## lanthanum manganese platinum arsenide (La$_{2}$MnPt$_{3}$As$_{4}$) in P$\bar{4}$m2, No. 115
r²SCAN results
states at Fermi level with spin-orbit coupling: 0.35 per eV per atom

## Y$_{3}$GeTe$_{2}$ in P$\bar{3}$m1, No. 164
r2SCAN+rVV10 results
states at Fermi level with spin-orbit coupling: 0.31 per eV per atom

## PdPt2Zn3 in P4/mmm
r²SCAN results
states at Fermi level with spin-orbit coupling: 0.20 per eV per atom

## hafnium manganese phosphide (HfMn$_{4}$P$_{2}$) in P4$_{2}$/mnm, No. 136
r²SCAN results
states at Fermi level with spin-orbit coupling: 0.73 per eV per atom
cohesive energy with spin-orbit coupling: 4.31 eV/atom

## Sc-In-Sn compound Sc$_{2}$InSn in P4/mmm, No. 123
r²SCAN results
states at Fermi level with spin-orbit coupling: 0.59 per eV per atom

## Y-Ir-In compound Y$_{4}$IrIn$_{3}$ in P4/mmm, No. 123
r²SCAN results
states at Fermi level with spin-orbit coupling: 0.48 per eV per atom

## Ni3PtGe4 in Pm
r²SCAN results
states at Fermi level with spin-orbit coupling: 0.32 per eV per atom

## titanium bismuth nitride (Ti$_{6}$BiN) in R$\bar{3}$m, No. 166
r²SCAN results
states at Fermi level with spin-orbit coupling: 0.69 per eV per atom

## La4Sb2AsS in P2/m
r2SCAN+rVV10 results
states at Fermi level with spin-orbit coupling: 0.29 per eV per atom

## HfCeK2S4 in P2/m
r2SCAN+rVV10 results
states at Fermi level with spin-orbit coupling: 0.39 per eV per atom

## Sc-Ir-Ga compound ScIrGa$_{3}$ in Pm$\bar{3}$m, No. 221
r²SCAN results
states at Fermi level with spin-orbit coupling: 0.38 per eV per atom

## Sr-Ir-Zn compound Sr$_{3}$IrZn in Pmmn, No. 59
r²SCAN results
states at Fermi level with spin-orbit coupling: 0.60 per eV per atom

## W2Mo8Cr in C2/m
r²SCAN results
states at Fermi level with spin-orbit coupling: 0.51 per eV per atom

## Y-Pd-Sn compound YPd$_{14}$Sn in P4/mmm, No. 123
r²SCAN results
states at Fermi level with spin-orbit coupling: 0.95 per eV per atom

## Sc-Ti-Ir compound ScTiIr in Pnma, No. 62
r²SCAN results
states at Fermi level with spin-orbit coupling: 0.86 per eV per atom
cohesive energy with spin-orbit coupling: 5.87 eV/atom

## SnSbSe$_{3}$ in P2$_{1}$/m, No. 11
r2SCAN+rVV10 results
states at Fermi level with spin-orbit coupling: 0.47 per eV per atom

## bismuth aluminum sulfide (BiAlS$_{2}$) in P3m1, No. 156
r2SCAN+rVV10 results
states at Fermi level with spin-orbit coupling: 0.14 per eV per atom

## Zr-Ti-Bi compound ZrTiBi in I4/mmm, No. 139
r²SCAN results
states at Fermi level with spin-orbit coupling: 0.43 per eV per atom

## bismuth selenide (Bi$_{3}$Se$_{4}$) in R$\bar{3}$m, No. 166
r2SCAN+rVV10 results
states at Fermi level with spin-orbit coupling: 0.36 per eV per atom

## Pd5Pt2Cu in Immm
r²SCAN results
states at Fermi level with spin-orbit coupling: 1.38 per eV per atom

## potassium thallium neptunium oxide (KTl$_{4}$Np$_{3}$O$_{12}$) in Im$\bar{3}$m, No. 229
r²SCAN results
states at Fermi level with spin-orbit coupling: 0.72 per eV per atom

## Au-In compound Au$_{10}$In$_{3}$ in P6$_{3}$/m, No. 176
r²SCAN results
states at Fermi level with spin-orbit coupling: 0.30 per eV per atom

## Ba6IrAg2Au in P21/c
r²SCAN results
states at Fermi level with spin-orbit coupling: 0.59 per eV per atom

## RuCuTeO$_{6}$ in C2/c, No. 15
r²SCAN results
states at Fermi level with spin-orbit coupling: 0.31 per eV per atom

## chromium hafnium nitride (CrHfN$_{2}$) in R$\bar{3}$m, No. 166
r²SCAN results
states at Fermi level with spin-orbit coupling: 0.22 per eV per atom
cohesive energy with spin-orbit coupling: 6.10 eV/atom

## Co-Pd-Pt compound CoPd$_{2}$Pt$_{2}$ in I4/mmm, No. 139
r²SCAN results
states at Fermi level with spin-orbit coupling: 0.92 per eV per atom

## La-Ir-Sn compound La$_{2}$IrSn$_{8}$ in P4/mmm, No. 123
r²SCAN results
states at Fermi level with spin-orbit coupling: 0.31 per eV per atom

## Y-Ir-In compound YIrIn$_{4}$ in Pmma, No. 51
r²SCAN results
states at Fermi level with spin-orbit coupling: 0.33 per eV per atom

## barium platinum germanide (Ba$_{2}$PtGe$_{3}$) in Fmmm, No. 69
r²SCAN results
states at Fermi level with spin-orbit coupling: 0.49 per eV per atom

## Sr-Pt-Ga compound SrPtGa$_{3}$ in Cmcm, No. 63
r²SCAN results
states at Fermi level with spin-orbit coupling: 0.26 per eV per atom

## Ni-Sn compound Ni$_{5}$Sn in Cmmm, No. 65
r²SCAN results
states at Fermi level with spin-orbit coupling: 0.95 per eV per atom

## La6Si2BiTe3 in C2/m
r2SCAN+rVV10 results
states at Fermi level with spin-orbit coupling: 0.25 per eV per atom